* near-interface V_In at the cation-terminated In0.5Ga0.5As(001)/Al2O3 interface, 3.3 Å into the In0.5Ga0.5As from interface 2, the lower cation-terminated (001) face of In0.5Ga0.5As against Al2O3, at a site bonded to 4 As: HSE06 hybrid DFT (remark: one site in one model; shallow levels aren't counted; the defect moves or rebonds away from this site; includes a wider rearrangement of the stack) charge state with minimum formation energy at the In0.5Ga0.5As VBM 3 e, charge state with the lowest formation energy for EF at the CBM of In0.5Ga0.5As -1 e